Computed values

Boltzmann equation in r2SCAN predicts that La3NTe3 (Pnma, No. 62) has a proportion of κL due to wave-like phonon tunnelling at 300 K (Boltzmann equation, r2SCAN) of 13.06 %, a κL,max/κL,min at 300 K (r2SCAN, BTE) of 2.22, a lowest principal lattice thermal conductivity at 300 K from the phonon Boltzmann equation with r2SCAN force constants of 0.75 W m-1 K-1, a mean relative phonon linewidth at 300 K (BTE, r2SCAN) of 3.21 % and a lattice thermal conductivity (κxx + κyy + κzz)/3 at 300 K in r2SCAN of 1.06 W m-1 K-1. Boltzmann equation in r2SCAN+rVV10 gives chalcopyrite CuAlS2 a proportion of κL due to wave-like phonon tunnelling at 300 K (Boltzmann equation, r2SCAN) of 1.64 %, a κL,max/κL,min at 300 K (r2SCAN, BTE) of 1.08, a lowest principal lattice thermal conductivity at 300 K from the phonon Boltzmann equation with r2SCAN force constants of 7.16 W m-1 K-1, a mean relative phonon linewidth at 300 K (BTE, r2SCAN) of 2.21 % and an orientation-averaged phonon thermal conductivity at 300 K from r²SCAN Boltzmann transport calculations of 7.53 W m-1 K-1. Boltzmann equation in r2SCAN gives CsCuO2 (Cmcm) a proportion of κL due to wave-like phonon tunnelling at 300 K (Boltzmann equation, r2SCAN) of 5.67 %, a κL,max/κL,min at 300 K (r2SCAN, BTE) of 11.16, a lowest directional κL at 300 K (r2SCAN) of 1.04 W m-1 K-1, a mean relative phonon linewidth at 300 K (BTE, r2SCAN) of 4.15 % and an orientation-averaged phonon thermal conductivity at 300 K from r²SCAN Boltzmann transport calculations of 4.62 W m-1 K-1. Boltzmann equation in r2SCAN+D4 gives Ge4Se3S (P-1, No. 2) a proportion of κL due to wave-like phonon tunnelling at 300 K (Boltzmann equation, r2SCAN) of 3.00 %, an orientation-averaged phonon thermal conductivity at 300 K from r²SCAN Boltzmann transport calculations of 3.88 W m-1 K-1, an average frequency-normalised phonon broadening at 300 K from r2SCAN including dispersion interactions of 1.0 %, a lowest principal lattice thermal conductivity at 300 K from the phonon Boltzmann equation with r2SCAN force constants of 1.37 W m-1 K-1 and a lattice thermal conductivity anisotropy κ_max/κ_min at 300 K (dispersion-corrected r2SCAN) of 5.14. Boltzmann equation in r2SCAN+rVV10 gives Ga4SnSb2Te (I-42m, No. 121) a proportion of κL due to wave-like phonon tunnelling at 300 K (Boltzmann equation, r2SCAN) of 1.00 %, a κL,max/κL,min at 300 K (r2SCAN, BTE) of 1.11, a lowest principal lattice thermal conductivity at 300 K from the phonon Boltzmann equation with r2SCAN force constants of 13.39 W m-1 K-1, a mean relative phonon linewidth at 300 K (BTE, r2SCAN) of 0.70 % and an average lattice thermal conductivity at 300 K (r2SCAN+rVV10) of 14.4 W m-1 K-1. Boltzmann equation in r2SCAN predicts that Cu3AsSe4 (I-42m, No. 121) has a proportion of κL due to wave-like phonon tunnelling at 300 K (Boltzmann equation, r2SCAN) of 3.01 % and a mean relative phonon linewidth at 300 K (BTE, r2SCAN) of 3.02 %. Boltzmann equation in r2SCAN predicts that AsPO5 (P212121, No. 19) has a proportion of κL due to wave-like phonon tunnelling at 300 K (Boltzmann equation, r2SCAN) of 3.44 %, a κL,max/κL,min at 300 K (r2SCAN, BTE) of 2.93, a lowest principal lattice thermal conductivity at 300 K from the phonon Boltzmann equation with r2SCAN force constants of 5.48 W m-1 K-1, a mean relative phonon linewidth at 300 K (BTE, r2SCAN) of 0.96 % and a lattice thermal conductivity (κxx + κyy + κzz)/3 at 300 K in r2SCAN of 9.71 W m-1 K-1. Boltzmann equation in r2SCAN gives Pb2Lu2O7 (Fd-3m, No. 227) a proportion of κL due to wave-like phonon tunnelling at 300 K (Boltzmann equation, r2SCAN) of 20.70 %, a κL,max/κL,min at 300 K (r2SCAN, BTE) of 1.00, a lowest directional κL at 300 K (r2SCAN) of 2.72 W m-1 K-1, a mean relative phonon linewidth at 300 K (BTE, r2SCAN) of 6.18 % and an orientation-averaged phonon thermal conductivity at 300 K from r²SCAN Boltzmann transport calculations of 2.72 W m-1 K-1.